CoNi₂AgAl₄ [P4/mmm, no. 123], neutral vacancy on the Ag sublattice, cell size N_atoms = 32 / DFT (LDA) / density of states within about 0.4 eV of the Fermi level: 0.485 states/eV per atom / spin polarisation near the Fermi level: -10.01 % / largest spin moment on one atom: 0.534 μB
CaMo₂Ge₂C [P4/mmm, no. 123], neutral vacancy on the Mo sublattice, cell size N_atoms = 24 / N12 / density of states within about 0.4 eV of the Fermi level: 0.560 states/eV per atom